DFT results

Q: What does DFT (PBEsol) give for the band of the antisymmetric Si-N stretch of N bonded to Hf and three Si (the lower in wavenumber of 2 such; one mode per cell) at the reacting site after the step N-H* + HfCl4 → N-HfCl3* + HCl on amorphous Si3N4 with surface NH2 (4.3 nm⁻²) and NH (4.3 nm⁻²) (1.2 nm² surface cell) (remark: one small patch, and a learned potential made the glass; the product may have lower forms)?
A: The average length of the bonds undergoing the stretching vibration is 1.792 angstrom.

Task: estimate the rev-vdW-DF2 result for the band of the C-H stretch of CH3 bonded to C (the higher in wavenumber of 2 such; one mode per cell) at the reacting site before the step Et* + H* → C2H6 (earlier: C2H6 dissociates at a bond to H) on clean Mo(110) (1.1 nm² surface cell).
Answer: average length of the bonds undergoing the stretching vibration 1.100 angstrom

Q: What does rev-vdW-DF2 give for the band of the C-H stretch of CH3 bonded to N (the higher in wavenumber of 2 such; 2 modes per cell) at the reacting site after the step SiMe2(NMe2)2 → SiMe2(NMe2)* + NMe2* on pristine α-Al2O3(0001) (1.4 nm² surface cell) (remark: other bonds also changed, which the equation doesn't show; the product may have lower forms)?
A: The average length of the bonds undergoing the stretching vibration is 1.104 angstrom.

Q: What does rev-vdW-DF2 give for the band of the O-H stretch of weakly hydrogen-bonded OH bonded to Si (the higher in wavenumber of 2 such; one mode per cell) at the reacting site before the step Ga-O-H* + HfCl4 → Ga-O-HfCl3* + HCl (earlier: GaMe3 binds at O-H and loses Me as CH4, then H2O replaces the grafted group's Me with OH, releasing CH4 (twice)) on low-cristobalite SiO2(101) (single-silanol coverage: 4.9 nm⁻²) (1.6 nm² surface cell)?
A: The average length of the bonds undergoing the stretching vibration is 0.976 angstrom.

Task: estimate the DFT (PBEsol) result for the band of the Hf-O stretch of O bonded to Hf and Si (mixed with the antisymmetric Hf-O stretch of O bonded to three Hf and Si; one mode per cell) at the reacting site after the step O-H* + SiCl4 → O-SiCl3* + HCl on hydroxylated m-HfO2(-111) (2.3 terminal OH and 2.3 μ-OH per nm²) (1.3 nm² surface cell) (remark: the product may have lower forms).
Answer: average length of the bonds undergoing the stretching vibration 2.063 angstrom

Q: What does rev-vdW-DF2 give for the band of the O-H stretch of weakly hydrogen-bonded OH bonded to three La (the lower in wavenumber of 2 such; one mode per cell) at the reacting site before the step O-H* + HfCl4 → O-HfCl3* + HCl on La2O3(0001) (hexagonal, hydroxylated, 10.0 OH/nm²) (1.2 nm² surface cell) (remark: one of several forms of this termination)?
A: The average length of the bonds undergoing the stretching vibration is 0.977 angstrom.

Q: What does rev-vdW-DF2 give for the band of the Ru-C stretch of C bonded to O, Ru and two W (mixed with the symmetric W-C stretch of C bonded to O, Ru and two W; the higher in wavenumber of 2 such; one mode per cell) at the reacting site after the step Ru(dmbd)(CO)3 → Ru(dmbd)(CO)2* + CO* (dmbd = 2,3-dimethylbutadiene) on clean W(110) (1.1 nm² surface cell) (remark: the product may have lower forms)?
A: The average length of the bonds undergoing the stretching vibration is 1.955 angstrom.

Task: estimate the r2SCAN+rVV10 result for the band of the Zn-C stretch of CH2 bonded to C and Zn (one mode per cell) at the reacting site after the step ZnEt2 → ZnEt* + Et* on clean Ru(0001) (1.0 nm² surface cell) (remark: the product may have lower forms).
Answer: average length of the bonds undergoing the stretching vibration 1.961 angstrom and bond-parallel Cartesian force constant k∥ between the two bonded atoms 9.2 eV/Å²

Task: estimate the r2SCAN+rVV10 result for the band of the antisymmetric Al-N stretch of NH bonded to three Al (9 modes per cell) on AlN(10-10) with NH2 and H coadsorbed one per site on all first-layer Al and N atoms respectively (0.9 nm² surface cell).
Answer: average length of the bonds undergoing the stretching vibration 1.890 angstrom and bond-parallel Cartesian force constant k∥ between the two bonded atoms 9.4 eV/Å²

Q: What does r2SCAN+rVV10 give for the band of the antisymmetric Hf-N stretch of N bonded to two C and Hf (mixed with the rock of CH3 bonded to C; one mode per cell) at the reacting site after the step Si-H* + Hf(NEtMe)4 → Si-Hf(NEtMe)3* + HNEtMe on fully H-covered Si(111) surface (one terminal H per first-layer Si) (1.2 nm² surface cell) (remark: the product may have lower forms)?
A: The average length of the bonds undergoing the stretching vibration is 2.011 angstrom, the bond-parallel Cartesian force constant k∥ between the two bonded atoms is 19.7 eV/Å² and the proportion of the band due to the named motion is 33 %.

Q: What does DFT (PBEsol) give for the band of the Si-Si stretch of SiH2 bonded to two Si (mixed with the Si-Si stretch of SiH3 bonded to Si; one mode per cell) at the reacting site after the step Si2H6(g) → Si2H5* + H* (at the two atoms of one dimer (bare Si and bare Si)) on clean Si0.5Ge0.5(001) (2 × 1) (2.5 nm² surface cell) (remark: the product may have lower forms)?
A: The average length of the bonds undergoing the stretching vibration is 2.340 angstrom.

Task: estimate the DFT (PBEsol) result for the band of the O-H stretch of weakly hydrogen-bonded OH bonded to Si (3 modes per cell) at the reacting site after the step O-H* + HfCl4 → O-HfCl3* + HCl on 4H-SiC(0001), with one OH on each top Si atom (1.0 nm² cell) (remark: an idealized termination; the product may have lower forms).
Answer: average length of the bonds undergoing the stretching vibration 0.982 angstrom

Q: What does DFT (PBEsol) give for the band of the Ti-N stretch of N bonded to Hf and five Ti (mixed with the motion of the slab's own bonds; one mode per cell) at the reacting site after the step HfCl4 → HfCl3* + Cl* on clean TiN(100) slab (1.2 nm² surface cell) (remark: the product may have lower forms)?
A: The average length of the bonds undergoing the stretching vibration is 2.213 angstrom.

Q: What does rev-vdW-DF2 give for the band of the O-H stretch of weakly hydrogen-bonded OH bonded to Ti (2 modes per cell) on hydroxylated anatase TiO2(001) with 4.7 terminal OH groups per nm² (1.3 nm² surface cell) (remark: the real surface's full reconstruction is left out)?
A: The average length of the bonds undergoing the stretching vibration is 0.988 angstrom.

Q: What does rev-vdW-DF2 give for the band of the O-H stretch of OH bonded to Ga (one mode per cell) at the reacting site before the step O-Si(SiCl3)Cl2* + H2O → O-Si(SiCl3)Cl(OH)* + HCl (earlier: Si2Cl6 binds at O-H and loses Cl as HCl; SiCl3 = trichlorosilyl) on amorphous InGaZnO4 with 6.9 OH per nm² (1.2 nm² cell) (remark: one small patch, and a learned potential made the glass)?
A: The average length of the bonds undergoing the stretching vibration is 0.974 angstrom.

Q: What does rev-vdW-DF2 give for the band of the S-H stretch of hydrogen-bonded SH2 bonded to Zn (the lower in wavenumber of 2 such; one mode per cell) at the reacting site before the step S-H* + MoO2Cl2 → S-MoO2Cl* + HCl on ZnS(110) (B3 structure) with a partially dissociated H2S layer (1:1 with surface Zn, one-third present as SH + H) (1.2 nm² surface cell)?
A: The average length of the bonds undergoing the stretching vibration is 1.396 angstrom.

Q: What does DFT (PBEsol) give for the band of the Al-C stretch of CH3 bonded to Al (mixed with the rock of CH3 bonded to Al; one mode per cell) at the reacting site before the step Cl* + AlMe2* → AlMe2Cl (earlier: AlMe2Cl monomer dissociates at its bond to Cl) on clean Rh(111) (1.0 nm² surface cell)?
A: The average length of the bonds undergoing the stretching vibration is 1.953 angstrom.